DFT results

Compound	Symmetry	Case	Theory	Remark	Result
gallium solute at the Σ3[11̄0](111) symmetrical tilt grain boundary in body-centered cubic molybdenum	-	one solute atom per 0.69 nm²	r2SCAN meta-GGA	this method missed its lab check	lowest segregation energy, referenced to a substitutional site in bulk Mo (negative values favour segregation) -0.60 eV
W atom inserted into amorphous Si₄O₅N₂	-	charge +1, Fermi level at mid-gap, mean over cells' lowest sites	PBEsol on r²SCAN geometries	not checked against measurements; a learned potential made the glass	E_sol (ref. bulk W) 5.10 eV; solution energy relative to an isolated W atom -4.04 eV
Ru (ruthenium)	#194	pair of substitutional tantalum (replacing ruthenium) and interstitial oxygen atoms, 96-site supercell	r2SCAN meta-GGA	not checked against measurements	E_bind for the most energetically favourable geometry found (positive if bound) 0.602 eV
amorphous oxide of In and Zn in the atomic ratio 1:1	-	Zn atom (bonded to 4 O; 3.05 Å from the defect) (the lower in shift of 2 such) at interstitial H (charge +1; as a hydroxyl; nearest metals In at 2.6 Å, In at 2.7 Å, In at 2.8 Å, Zn at 3.0 Å and In at 3.1 Å)	r2SCAN meta-GGA	not checked against measurements; a learned potential made the glass; without the cell's charged background, about 0.2 eV higher per unit of positive charge; with the core hole its sign may differ	Zn 1s binding energy shift without final-state effects, relative to the Zn average in the defect-free film -0.33 eV; Zn 1s binding energy shift in the initial-state approximation, relative to the same atom without the defect 0.10 eV
fluorinated monoclinic HfO2(-111), with 18.3 F per nm²	-	reaction Hf(SCH3)3* + F* → Hf vacancy + HfF(SCH3)3(g) at a top Hf atom (originally bonded to 6 F; already out on the surface, 6.3 Å from its lattice site), in a rebuilt form of the surface, 1.31 nm² cell	ωB97M-V//r²SCAN+rVV10	not checked against measurements; includes a rearrangement of the surface; the surface has many rebuilt forms, and lower ones may exist; the surface is metastable, as it has a lower form	etch product desorption energy 3.73 eV
the reaction Al(CH3CH(CH2)CH3)(dmap)* → Al(CH3CH(CH2)CH3)* + dmap* on Al-terminated Ni2Al3(10-11)	-	dmap: 1-dimethylamino-2-propoxide	rev-vdW-DF2	this method puts whole depositions too far uphill	reaction energy with each species adsorbed separately -0.17 eV
diamond cubic silicon	-	Pt–S complex (PtSi–SSi), in its lowest form at each charge	DD-r²SCAN	-	lowest principal elastic dipole moment at charge +1 and EF = Ev (positive sign: defect expands the lattice) -10.8 eV; elastic dipole P_mid (intermediate eigenvalue, positive for outward expansion of the crystal), charge +1, EF = VBM -3.1 eV; largest elastic dipole eigenvalue at charge +1, Fermi energy at the valence-band maximum (positive if the lattice expands) 6.6 eV
amorphous oxide of In and Zn in the atomic ratio 2:1	-	O atom (bonded to 3 In and 1 Zn; 2.96 Å from the defect) at interstitial H (charge -1; as H on metal; nearest metals Zn at 1.6 Å, Zn at 2.4 Å, In at 2.7 Å, In at 3.3 Å and In at 3.4 Å)	r2SCAN meta-GGA	not checked against measurements; a learned potential made the glass; usually not the lowest form at this charge; without the cell's charged background, about 0.2 eV higher per unit of positive charge; with the core hole its sign may differ	O 1s binding energy shift without final-state effects, relative to the O average in the defect-free film 0.10 eV; O 1s binding energy shift in the initial-state approximation, relative to the same atom without the defect -0.08 eV